Computed values

β-Si3N4(0001) with 6.0 NH2 and 6.0 NH per nm², band of the C-H stretch of CH3 bonded to N (mixed with the symmetric C-H stretch of CH2 bonded to C and N; the 4th highest in wavenumber of 4 such; 2 modes per cell) at the reacting site after the step N-H* + Hf(NEtMe)4 → N-Hf(NEtMe)3* + HNEtMe, 1.5 nm² cell; DFT (PBEsol) (remark: not checked against measurements; the product may have lower forms); infrared intensity (per cell, field normal to the surface) 13 km/mol
Q³ α-cristobalite SiO₂(101) surface (4.9 SiOH nm⁻²), band of the twist of SiH2 bonded to I and O (mixed with the rock of SiH2 bonded to I and O; one mode per cell) at the reacting site after the step O-H* + SiH2I2 → O-SiH2I* + HI, supercell cross-section 1.6 nm²; DFT (PBEsol) (remark: not checked against measurements; the product may have lower forms); infrared intensity (per cell, field normal to the surface) 1.2 km/mol
unpassivated Si(100) reconstructed into asymmetric dimers with p(2×2) periodicity, band of the rock of CH3 bonded to Si (mixed with the antisymmetric Si-C stretch of CH3 bonded to Si; the 3rd highest in wavenumber of 3 such; 3 modes per cell) at the reacting site after the step SiMe3Cl → SiMe3* + Cl*, supercell cross-section 1.2 nm²; DFT (PBEsol) (remark: not checked against measurements; the product may have lower forms); infrared intensity (per cell, field normal to the surface) 0.4 km/mol
hydroxylated monoclinic HfO2(-111), with 2.3 terminal OH and 2.3 bridging OH per nm², band of the Hf-O stretch of OH bonded to two Hf (mixed with the skeletal bend at Hf bonded to three Cl and three O; one mode per cell) at the reacting site before the step O-HfCl3* + H2O → O-HfCl2(OH)* + HCl (earlier: HfCl4 binds at O-H and loses Cl as HCl), 1.3 nm² cell; rev-vdW-DF2 (remark: not checked against measurements; less sure, as it couples to atoms that were held); infrared intensity (per cell, field normal to the surface) 5.3 km/mol
(NH₂ + H)/AlN(10-10) at full coverage (one NH₂ atop each surface Al, one H atop each surface N), band of the symmetric N-H stretch of weakly hydrogen-bonded NH2 bonded to Al (6 modes per cell) at the reacting site before the step N-H* + MoO2Cl2 → N-MoO2Cl* + HCl, supercell cross-section 0.9 nm²; DFT (PBEsol) (remark: not checked against measurements); infrared intensity (per cell, field normal to the surface) 0.9 km/mol